Simulation summary

amorphous ternary oxide containing indium and gallium in a mole ratio of 3 to 1, Ga atom (bonded to 5 O; 3.46 Å from the defect) at an O vacancy with one H 3.2 Å away (charge -1; as H on metal; the missing O was bonded to 4 In; the metals nearest to the vacant site are In at 1.8 Å, In at 1.8 Å, In at 2.4 Å, In at 3.8 Å and In at 3.8 Å) by DFT-r2SCAN (remark: such values missed their lab check; a learned potential made the glass; metals trap two of the electrons, and in HSE06 such forms are almost never as stable as charge +1) => ⁷¹Ga quadrupolar coupling constant C_Q 20.2 MHz, quadrupolar asymmetry parameter η_Q 0.31
Ru(0001) loaded with 15.9 O per nm², starting from the bare surface, one impact of a neutral 25 eV Ar atom, perpendicular incidence, path 0.79 Å from O lying 1.2 Å above the top and 0.77 Å from Ru lying at the top itself, slab temperature 0 K, depths referenced to the highest host atom, positive downward by r2SCAN molecular dynamics (remark: one trajectory, not a mean) => instantaneous depth of the bombarding particle 56.9 fs into the trajectory -2.17 Å, instantaneous depth of the bombarding particle 71.9 fs into the trajectory -2.76 Å, instantaneous depth of the bombarding particle 86.9 fs into the trajectory -3.39 Å, instantaneous depth of the bombarding particle 101.7 fs into the trajectory -4.02 Å
cuprite (cuprous oxide), H interstitial (Hᵢ), total spin moment of 0 μB in the +1 charge state and 1 μB in the 0 charge state, with a metastable structure in the 0 charge state by DD-r2SCAN (remark: such values missed their lab check) => Franck–Condon shift d_FC in charge state +1, from the geometry of charge state 0 0.62 eV
Cl dopant at the O site of amorphous Ga-Zn-O with cation ratio Ga:Zn = 5:1 by DFT-r2SCAN (remark: a learned potential made the glass; not checked against measurements) => standard deviation over sites of the Fermi level, counted upwards from the conduction band minimum, at which the ion takes two electrons and parts into a neutral O vacancy and a distant ion (charge +1) 0.34 eV